Calculated properties

r2SCAN+rVV10 gives polar Pca2₁ HfO2 containing Mg on 6.25% of cation sites together with compensating O-site vacancies on 3.12% of O sites ((001) film at +2% biaxial strain, one quasi-random Hf30Mg2O62 cell) a density (ρ) of 9.756 g/cm^3 and an effective phonon frequency of the polar modes of 285 cm^-1. PBE0-D3(BJ)//ωB97X-D3(BJ) predicts that gaseous SeHMe (name: hydrido(methyl)selenium) (remark: not checked against measurements; the ion is at best metastable) has an adiabatic electron affinity (AEA) with the anion as a loose complex of fragments of -0.45 eV. DFT (PBEsol) gives the band of the antisymmetric deformation of CH3 bonded to Si (mixed with the antisymmetric deformation of CH3 bonded to Ru and Si; 2 modes per cell) at the reacting site before the step Cl* + SiMe3* → SiMe3Cl (earlier: SiMe3Cl dissociates at its bond to Cl) on bare Ru(0001) (1.0 nm² cell) (remark: such values missed their lab check in r2SCAN+rVV10) an intensity-weighted band centre (harmonic) of 1372 cm^-1. RPBE + a Boltzmann size-effect model predicts that LiNi2Si (Fm-3m) (averaged over orientations, single crystal with fully diffuse surfaces) (remark: not checked against measurements; its bulk resistivity comes from a calculation that missed its lab check) has a 295 K resistivity of a square nanowire, 5 nm × 5 nm cross-section of 20.8 μΩ-cm, a 295 K resistivity of a square nanowire, 10 nm × 10 nm cross-section of 14.0 μΩ-cm, a 295 K resistivity of a square nanowire, 20 nm × 20 nm cross-section of 10.5 μΩ-cm and a 295 K resistivity of a square nanowire, 50 nm × 50 nm cross-section of 8.27 μΩ-cm. PBEsol on r2SCAN+rVV10 geometries predicts that a free-standing (111) film of 5 cation layers cut from monoclinic (P21/c) ZrO2 (with 2 H2O taken up on each face per 49 Å² cell) (remark: not checked against measurements) has an energy with respect to the bulk monoclinic (P21/c) phase and isolated H2O at 0 K of 87.1 meV per cation. a collision-limit estimate on ωB97M(2)//PBE0-D3(BJ) gives the gas-phase reaction BaEt2 → BaEt + Et (remark: not checked against measurements) an upper-limit estimate of log10(k∞ / s⁻¹) at T = 200 °C of -0.1, an upper-limit estimate of log10(k∞ / s⁻¹) at T = 300 °C of 3.3 and an upper-limit estimate of log10(k∞ / s⁻¹) at T = 400 °C of 5.7. ωB97M-V/C-PCM//B3LYP-D4 gives Si-Si bond scission by OH⁻(aq) at the SiH2-SiH2 unit of cyclo-SiH2(SiH2)3 (a molecular model of a-Si) (3 further explicit waters, etchant at 1 mol/L, direct path with no adduct) (remark: this method missed its lab check) a G_rel of the reactant complex (RC) at 25 °C, with the infinitely separated reactants set to zero of 26.0 kJ/mol, a ΔG(TS1) vs. separated reactants (Si-O forms, Si-Si breaks, 25 °C) of 49.9 kJ/mol, a G(intermediate) − G(separated reactants) at 25 °C (bond broken, new group on the center) of -32.4 kJ/mol, a G(TS2) − G(separated reactants) for H transfer at 25 °C of -16.6 kJ/mol and a relative free energy of the product complex (PC) at 25 °C, with the sum of the isolated reactants set to zero of -122.0 kJ/mol. r2SCAN+rVV10 predicts that a gain peak (mostly the O-H stretch of weakly hydrogen-bonded OH bonded to two Al) in the infrared difference spectrum (after less before, reacting groups only, field normal to the surface, 20 cm-1 line width) of the step O-H* + HfCl4 → O-HfCl3* + HCl on hydroxyl-terminated α-Al2O3(0001) (15.3 μ-OH/nm²) (1.4 nm² cell) (remark: not checked against measurements; the product may have lower forms) has an increase in infrared intensity per cell (equivalent single line of the same height) of 150 km/mol. rev-vdW-DF2 gives the reaction Sc(acac)* → Sc(CH3C(O)CHC(CH2)O)* + H* on Sc/Si-terminated ScSi(010) (axes c < a < b) (acac: acetylacetonate) (remark: this method puts whole depositions too far uphill; the program warned about an electronic state) a reaction energy E_rxn, non-interacting separate adsorbates of 0.20 eV. DFT (r2SCAN) predicts that an In atom (bonded to 5 O; 3.22 Å from the defect) at an O vacancy holding one H (charge -1; as H on metal; the missing O was bonded to 4 In; nearest metals In at 2.2 Å, In at 2.4 Å, In at 2.5 Å, In at 2.6 Å and In at 2.6 Å) in amorphous multicomponent oxide with In, Ga and Zn cations in a mole ratio of 10:1:1 (remark: not checked against measurements; a learned potential made the glass; it may ionize in a larger cell; metals trap two of the electrons, and in HSE06 such forms are almost never as stable as charge +1; without the cell's charged background, about 0.2 eV higher per unit of positive charge; with the core hole its sign may differ) has a ΔEB(In 1s, initial state) with respect to the pristine-film In average of -0.15 eV and an initial-state ΔBE(In 1s) vs. the same atom without the defect of 0.04 eV. r2SCAN+rVV10 predicts that wurtzite GaN with B on 8.33% of the cation sites ((0001) film at +3% biaxial strain, one quasi-random Ga44B4N48 cell) has an effective coordination number of Ga of 4.0, a d_mean(Ga), bond length of 1.968 Å, an effective coordination number of B of 3.9, a d_mean(B), bond length of 1.674 Å, an effective coordination number of N of 3.7 and a d_mean(N), bond length of 1.917 Å. r2SCAN+rVV10 gives a single aluminum atom on the (110) face of tantalum (remark: this method missed its lab check on metal adatoms) an adsorption energy relative to the free atom (negative = bound) of -4.035 eV. DFT (PBEsol) predicts that the band of the scissor of SiH2 bonded to two Si (one mode per cell) at the reacting site after the step SiH2(g) → SiH2* (at the two atoms of one dimer (bare Si and bare Si)) on bare Si(001)-2×1 (2.4 nm² cell) (remark: not checked against measurements; the product may have lower forms; rough, from few k-points) has an in-plane IR intensity per cell (x + y) of 1.6 km/mol. DFT (r2SCAN) gives tetragonal Hf0.5Zr0.5O2:Y,Ta (P42/nmc, 3.12% Y and 3.12% Ta relative to all cations) (stress-free, one quasi-random Hf15Zr15YTaO64 cell) (remark: not checked against measurements) a direction-averaged optical permittivity of 4.90. r2SCAN+rVV10 gives an O atom (in Cl3GeH2HfO3; bonded to H and Ge; accepting an H bond from O, donating an H bond to O; one of 2 alike) of the adsorbed product of the step Ge-O-H* + HfCl4 → Ge-O-HfCl3* + HCl (earlier: GeCl4 binds at O-H and loses Cl as HCl, then H2O replaces the grafted group's Cl with OH, releasing HCl (three times)) on hydroxylated α-cristobalite SiO2(101) (single silanols, 4.9 OH/nm²) (coverage 0.61 per nm²) (remark: the product may have lower forms) a r(O-H) of 0.99 Å, a r(O-Ge) of 1.75 Å, an accepted H-bond length (H···acceptor, O donor) of 1.79 Å, a r(H···O) as hydrogen-bond donor of 1.71 Å and a vertical distance above the highest heavy atom of the adsorbate-free surface of 1.0 Å. ωB97M-V//PBE0-D3(BJ) predicts that the gas-phase reaction TaCl4(NHtBu) → TaCl4 + NHtBu (remark: not checked against measurements) has a bond-breaking enthalpy at 298 K of 318.8 kJ/mol, a Gibbs energy change on reaction at 298 K and 1 bar of 262 kJ/mol, a Gibbs energy change on reaction at 500 K and 1 bar of 222 kJ/mol and a Gibbs energy change on reaction at 700 K and 1 bar of 183 kJ/mol. transition-state theory on r2SCAN+rVV10 gives the reaction N-WF5* + NH3 → N-WF4(NH2)* + HF (co-reactant's ligand exchange; following N-H* + WF6 → N-WF5* + HF; the grafted W is bonded to one N of the surface; one surface proton has also moved) on β-Si3N4 (0001) surface with NH2 and NH densities of 6.0 and 6.0 nm⁻², respectively (1.50 nm² cell) (remark: this method missed its lab check on barriers; the products lie above the transition state) a base-10 logarithm of the rate constant (s⁻¹) at 300 °C, with the adsorbed state as the initial state of 3.6 and a base-10 logarithm of the rate constant (s⁻¹) at 400 °C, with the adsorbed state as the initial state of 4.6. DFT (r2SCAN) gives Ag replacing Al in wurtzite aluminum nitride (charge -2, atom: Al with 4 N at 1.80 to 1.91 Å, 3.1 Å from the defect) a net Bader charge on Al in the ground state of 2.40 e and a change in Al Bader charge relative to the perfect crystal of 0.00 e. r2SCAN-D4//ωB97X-D3(BJ) predicts that dissociative ionization of gaseous InO(OH) by electron impact to give InO + OH⁺ + 2 e⁻ (remark: not checked against measurements) has a thermochemical threshold Eth(0 K) of 16.02 eV. harmonic transition-state theory on r2SCAN+rVV10//rev-vdW-DF2 predicts that MoF* + H* → Mo* + HF* on Mo(110) (remark: the same calculation in rev-vdW-DF2 missed its lab check on barriers; the saddle is only one stage's, and another may be higher; DFT didn't follow the whole path) has a common logarithm of the rate constant of the forward reaction in s⁻¹ per site, at 200 °C and unit coverages of -8.8, a common logarithm of the rate constant of the forward reaction in s⁻¹ per site, at 300 °C and unit coverages of -4.8, a common logarithm of the rate constant of the forward reaction in s⁻¹ per site, at 400 °C and unit coverages of -2.0 and a log10 of the reverse rate constant in s⁻¹ at 300 °C, per site at unit coverages of 12.1. ωB97M-V/SMD//B3LYP-D4 with no outer waters predicts that the reaction [CoCl(H2O)5]⁺ + Cl⁻ ⇌ [CoCl2(H2O)4] + H2O in aqueous solution (remark: this method missed its lab check; the method's mean absolute error on like measurements is 8.1 log units) has a log10 of the stability constant at 25 °C of 6.4 and a standard Gibbs energy of reaction (ΔrG°) at 25 °C of -36.6 kJ/mol. PBEsol on rescaled r2SCAN geometries gives a neutral Sc vacancy in ScAl (Pm-3m) (removed Sc referred to the pure element) (remark: not checked against measurements) a ΔEf of 1.32 eV. LAK on r2SCAN geometries gives an In atom (neighbours O at 2.08, 2.09, 2.13, 2.14, 2.33 and 2.64 Å; nearest metal Ga at 3.02 Å; 4.97 Å from the defect) at an O vacancy (charge +1; the missing O was bonded to 1 In and 2 Zn; nearest metals Zn at 1.6 Å, In at 2.0 Å, Zn at 2.5 Å, Zn at 3.3 Å and Zn at 3.4 Å) in amorphous multicomponent oxide with In, Ga and Zn cations in a mole ratio of 2:1:3 (remark: not checked against measurements; a learned potential made the glass; the structure isn't a minimum in HSE06; it may ionize in a larger cell; the isotropic part lacks core polarization; this form is never the stable one in HSE06) a ¹¹⁵In Fermi contact hyperfine coupling of 74.4 MHz, an A_min(¹¹⁵In) (hyperfine principal value of smallest magnitude) of 72.0 MHz, a ¹¹⁵In hyperfine coupling tensor principal component (intermediate in magnitude) of 72.5 MHz and a principal ¹¹⁵In hyperfine coupling constant of greatest magnitude of 78.7 MHz. rev-vdW-DF2 gives substitutional P at the W site 3.1 Å below the Si-terminated (112) surface of tetragonal WSi2 (remark: metastable, as a structure with a displaced host atom lies lower) a P height above the topmost atoms of the clean surface of -3.34 Å, a distance of P from the ideal lattice position of 0.69 Å, a shortest d(P–Si) of 2.25 Å, a shortest d(P–W) of 2.64 Å, a net Bader charge of P of -1.00 e and a maximum relaxation distance of any host atom of 0.52 Å. ωB97M-V/SMD//B3LYP-D4 with no outer waters and a literature proton hydration energy predicts that B(OH)3(aq) + H2O = B(OH)4⁻ + H⁺ (remark: this method missed its lab check; the method's mean absolute error on like measurements is 4.1 log units) has an ionisation constant pKa at 25 °C of 12.5 and a standard Gibbs energy of reaction (ΔrG°) at 25 °C of 71.4 kJ/mol. DFT (PBEsol) predicts that 1L-Ga2Se3 (α-In2Se3 type) (at +1% biaxial strain, relaxed from a polar start, fourfold metal below and sixfold above) (remark: not checked against measurements) has an in-plane lattice constant of 3.809 Å, a thickness between the outermost atomic planes of 6.26 Å, a height of the middle anion above the metals' mean of 0.383 Å, a 2D electric polarization along the upward surface normal of -10.22 pC/m, a V(top vacuum) − V(bottom vacuum) of -1.154 V and a mean in-plane 2D stress (positive if tensile) of 1.19 N/m. RPBE predicts that model 2 of the a-SiO2/a-InGaZnO4 interface with a nearby oxygen vacancy (5.4 Å into the amorphous SiO2 from interface 1, total charge 0, reaction: Si-Si + HF → Si-F + H-Si) (remark: one path at one site in one model; not checked against measurements) has a relative energy of the initial state (zero: separated neutral site and HF gas molecule) of -0.06 eV, an energy of the transition state with respect to the neutral site plus free HF of 1.81 eV and a final-state energy relative to the isolated neutral site and gas-phase HF of -0.46 eV. PBE0-D3(BJ)//ωB97X-D3(BJ) gives dissociative ionization of gaseous W(CO)3(NH3) by electron impact to give W(CO)2(NH3) + CO⁺ + 2 e⁻ (remark: not checked against measurements) a thermochemical threshold Eth(0 K) of 17.08 eV. DFT (r2SCAN) predicts that the Nb–vacancy pair in α-aluminum (in the lowest form on its migration path) (remark: the same calculation in PBEsol missed its lab check) has a defect relaxation volume of -2.1 Å3. rev-vdW-DF2 on r2SCAN+rVV10 geometries predicts that a single Ni adatom on free-standing pristine monolayer 1H-WSe2 under 6% biaxial tensile strain (remark: the same calculation in r2SCAN+rVV10 missed its lab check) has an adsorption energy at the most stable site, relative to the isolated atom (positive = bound) of 3.85 eV and an ETS (through-sheet penetration, free atom = 0) of -3.08 eV. optB88-vdW//rev-vdW-DF2 gives adsorbed SiCH3 on Si-terminated NiSi2(111) (remark: the same calculation in rev-vdW-DF2 missed its lab check) an E_form (ref. CH4(g), SiH4(g), H2(g)) of 0.16 eV. DFT (r2SCAN) gives hafnia (P2_1/c) (baddeleyite structure, axes a < b < c, β = 100°, in tension along [10-1], other stresses relaxed) a volumetric strain at a tensile strain of 1% of 0.5 %, a volumetric strain at a tensile strain of 2.5% of 1.1 %, a volumetric strain at a tensile strain of 5% of 1.9 %, a volumetric strain at a tensile strain of 7.5% of 2.7 %, a volumetric strain at a tensile strain of 8.8% of 3.1 % and a volumetric strain at a tensile strain of 10% of 3.4 %.